GaGeAsTeSe glass (atomic ratio Ga:Ge:As:Te:Se = 14:18:27:33.6:7.4) / a learned potential / density 5.086 g/cm³ / number density 33.37 atoms/nm³ / mean coordination 3.073
La–Al–Sc–O glass (16.8 at.% La, 12 at.% Al, 11.2 at.% Sc and 60 at.% O) / DFT (r2SCAN) (remark: a learned potential made the glass) / static dielectric constant 20.4
amorphous Ta34Zr25Al23La18 oxide / r²SCAN with HSE06's shift (remark: a learned potential made the glass) / computed Tauc gap 5.07 eV / refractive index at 633 nm 2.031
Hf–Sc–La–O glass (17.5 at.% Hf, 13.1 at.% Sc, 5.8 at.% La and 63.5 at.% O) / r²SCAN+rVV10 (remark: a learned potential made the glass) / density 7.153 g/cm³ / Young's modulus 127 GPa / mean coordination of the cations 6.26 / mean bond length 2.174 Å / formation energy -3.77 eV/atom
B–P–Al–O glass (24.5 at.% B, 7.1 at.% P, 5.6 at.% Al and 62.8 at.% O) / DFT (r2SCAN) (remark: a learned potential made the glass) / static dielectric constant 3.93
Ti–Ba–O glass (20.3 at.% Ti, 19.5 at.% Ba and 60.2 at.% O) / DFT (r2SCAN) (remark: a learned potential made the glass) / static dielectric constant 16.4
Al–Y–Sr–O–N glass (23.3 at.% Al, 15.5 at.% Y, 4.3 at.% Sr, 45.5 at.% O and 11.4 at.% N) / r²SCAN with HSE06's shift (remark: a learned potential made the glass) / computed Tauc gap 4.34 eV / refractive index at 633 nm 1.903
Si–Al–O–N glass (34.9 at.% Si, 4.3 at.% Al, 29.8 at.% O and 31 at.% N) / r²SCAN+rVV10 (remark: a learned potential made the glass) / density 2.810 g/cm³ / Young's modulus 164 GPa / mean coordination of the cations 4.00 / mean bond length 1.708 Å / formation energy -1.90 eV/atom
AsS glass (atomic ratio As:S = 41:59) / r²SCAN+D3 (remark: a learned potential made the glass) / formation energy -0.0655 eV/atom
GeSbTe glass (atomic ratio Ge:Sb:Te = 30:22:48) / a learned potential / density 5.718 g/cm³ / number density 31.35 atoms/nm³ / mean coordination 3.162
B–Si–O–N glass (23.2 at.% B, 15.5 at.% Si, 52.1 at.% O and 9.2 at.% N) / r²SCAN+rVV10 (remark: a learned potential made the glass) / density 2.067 g/cm³ / Young's modulus 45.1 GPa / mean coordination of the cations 3.36 / mean bond length 1.507 Å / formation energy -2.39 eV/atom
Zr–Si–Hf–Ta–O glass (13.5 at.% Zr, 9.2 at.% Si, 7.6 at.% Hf, 2.6 at.% Ta and 67.1 at.% O) / DFT (r2SCAN) (remark: a learned potential made the glass) / static dielectric constant 13.4
Al–Si–Y–P–O glass (10.8 at.% Al, 10.8 at.% Si, 9.3 at.% Y, 5 at.% P and 64.2 at.% O) / r²SCAN+rVV10 (remark: a learned potential made the glass) / density 3.333 g/cm³ / Young's modulus 87.1 GPa / mean coordination of the cations 4.79 / mean bond length 1.910 Å / formation energy -3.19 eV/atom
Si–Na–P–Al–O glass (18.3 at.% Si, 8.4 at.% Na, 7.7 at.% P, 2.2 at.% Al and 63.4 at.% O) / DFT (r2SCAN) (remark: a learned potential made the glass) / static dielectric constant 4.99
amorphous Si92Ti8 oxynitride with 39% N / hybrid DFT (HSE06) (remark: a learned potential made the glass) / computed gap with tail states 3.23 eV
Ta–La–Al–Hf–O glass (24.1 at.% Ta, 2.7 at.% La, 1.8 at.% Al, 1.5 at.% Hf and 69.9 at.% O) / r²SCAN with HSE06's shift (remark: a learned potential made the glass) / computed Tauc gap 4.79 eV / refractive index at 633 nm 2.063